Simulation summary

Q: What does r²SCAN give for a Zn atom (bonded to 4 O; 3.90 Å from the defect) (the higher in shift of 2 such) at an O vacancy (charge +2; the missing O was bonded to 1 In, 2 Ga and 1 Zn; nearest metals Ga at 2.4 Å, Zn at 2.5 Å, In at 2.5 Å, Ga at 2.8 Å and Ga at 3.6 Å) in amorphous multicomponent oxide with In, Ga and Zn cations in a mole ratio of 1:2:1 (remark: not checked against measurements; a learned potential made the glass; without the cell's charged background, about 0.2 eV higher per unit of positive charge; with the core hole its sign may differ)?
A: The Zn 1s BE shift (initial state only) vs. mean Zn BE of the defect-free film is 0.37 eV and the initial-state contribution to the Zn 1s binding energy shift, referenced to the same atom with no defect present is 0.22 eV.

Q: What does r²SCAN give for regular O atom near the a-SiO₂/a-InGaZnO₄ interface (model 2) (1.3 Å into the amorphous InGaZnO4 from interface 2, total charge +1, reaction: O-H → H on another O, sought towards the channel's middle) (remark: one path at one site in one model; only H's modes are counted; not checked against measurements)?
A: The ΔE_ZPE‡ (forward, H) is -0.146 eV, the ΔZPE of the forward barrier for D is -0.104 eV, the zero-point shift of the backward barrier, protium is -0.145 eV, the ΔZPE‡_rev (D) is -0.102 eV, the zero-point energy correction to the reaction energy, with hydrogen is -0.002 eV and the ΔE_ZPE (reaction, D) is -0.001 eV.

Q: What does LDA on PBEsol geometries give for a random distribution of silicon vacancies in ZrSi₂ (space group Cmcm) (5.9 defects per 100 lattice sites, i.e. 9% of the Si sublattice)?
A: The N(EF) is 0.31 states/(eV atom).

Q: What does r2SCAN + a Boltzmann size-effect model give for YAu₂Si₂ (space group I4/mmm) (monocrystalline, zero surface specularity, mean over crystallographic orientations) (remark: not checked against measurements; its bulk resistivity comes from a calculation that missed its lab check)?
A: The resistivity of a 5 nm wide square wire at 295 K is 52.1 μΩ-cm, the resistivity of a 10 nm wide square wire at 295 K is 35.0 μΩ-cm, the resistivity of a 20 nm wide square wire at 295 K is 26.3 μΩ-cm and the resistivity of a 50 nm wide square wire at 295 K is 21.3 μΩ-cm.